DFT results

orthorhombic TiAl$_2$ (space group Cmmm), vacancy–nitrogen defect pair (Vac$_{\mathrm{Ti}}$–N$_{\mathrm{i}}$), with lattice parameters ordered a < b by r²SCAN + defect scattering theory (remark: not checked against measurements) → average residual resistivity per at.% over crystal directions, dilute limit 58.3 μΩ cm per at.%, a-axis residual resistivity per atomic percent in the dilute limit 41.7 μΩ cm per at.%, residual resistivity increase per at.% of defects along [010], dilute limit 61.4 μΩ cm per at.%, specific residual resistivity along the c axis (dilute limit) 71.8 μΩ cm per at.%
cubic CoSi$_2$ (space group Fm$\bar{3}$m), single additional Rh atom, occupying a Co site after displacing its Co atom by RPBE + defect scattering theory (remark: not checked against measurements; less reliable, as a host atom has left its site) → dilute-limit defect resistivity per at.% 9.88 μΩ cm per at.%
orthorhombic NiAl$_3$ (space group Pnma), vacancy–oxygen defect pair (Vac$_{\mathrm{Ni}}$–O$_{\mathrm{i}}$) by LAK + defect scattering theory (remark: not checked against measurements) → average residual resistivity per at.% over crystal directions, dilute limit 40.1 μΩ cm per at.%
orthorhombic AlCu$_3$ (space group Pmmn), vacancy–oxygen defect pair (Vac$_{\mathrm{Al}}$–O$_{\mathrm{i}}$), with lattice parameters ordered a < b by PBEsol + defect scattering theory (remark: not checked against measurements; only metastable, as the same atoms are lower as a pair) → average residual resistivity per at.% over crystal directions, dilute limit 15.1 μΩ cm per at.%
LaSi2 (space group I41/amd), interstitial C next to a vacancy of La by RPBE + defect scattering theory (remark: not checked against measurements) → average residual resistivity per at.% over crystal directions, dilute limit 31.7 μΩ cm per at.%
tetragonal TaAl$_3$ (space group I4/mmm), vacancy–nitrogen defect pair (Vac$_{\mathrm{Ta}}$–N$_{\mathrm{i}}$), Al3Ti-type structure by RPBE + defect scattering theory (remark: not checked against measurements; only the initial slope, as a whole at.% may add far less; spin-orbit coupling would change it) → average residual resistivity per at.% over crystal directions, dilute limit 121 μΩ cm per at.%
monoclinic AlAu (space group P2$_1$/m), C at a vacancy of Au near Au on Al's site, replacing one 2e Al atom whose nearest neighbor is Au at 2.61 Å, cell with β = 92° by LAK + defect scattering theory (remark: not checked against measurements; may depend on the cell's size) → average residual resistivity per at.% over crystal directions, dilute limit 35.5 μΩ cm per at.%
HfAl (space group Cmcm), interstitial C next to a vacancy of Al, in a hole beside the vacant site by LAK + defect scattering theory (remark: not checked against measurements) → average residual resistivity per at.% over crystal directions, dilute limit 30.8 μΩ cm per at.%
orthorhombic ZrSi$_2$ (space group Cmcm), single additional Cl atom, occupying a Si site after displacing its Si atom by PBEsol + defect scattering theory (remark: not checked against measurements; a host atom left its site as it relaxed; another form has nearly the same energy) → average residual resistivity per at.% over crystal directions, dilute limit 60.3 μΩ cm per at.%
TiSi2 (space group Fddd), interstitial C next to a vacancy of Si, with a the shortest axis and c the longest by PBEsol + defect scattering theory (remark: not checked against measurements) → average residual resistivity per at.% over crystal directions, dilute limit 23.0 μΩ cm per at.%
tetragonal TiAl$_3$ (space group I4/mmm), vacancy–carbon defect pair (Vac$_{\mathrm{Al}}$–C$_{\mathrm{i}}$), V_Al on the 2b site, D0₂₂ type by PBEsol + defect scattering theory (remark: not checked against measurements; another form has nearly the same energy) → average residual resistivity per at.% over crystal directions, dilute limit 13.3 μΩ cm per at.%
tetragonal MoSi$_2$ (space group I4/mmm), vacancy–boron defect pair (Vac$_{\mathrm{Mo}}$–B$_{\mathrm{i}}$), in a hole beside the vacant site by RPBE + defect scattering theory (remark: not checked against measurements; only the initial slope, as a whole at.% may add far less) → average residual resistivity per at.% over crystal directions, dilute limit 417 μΩ cm per at.%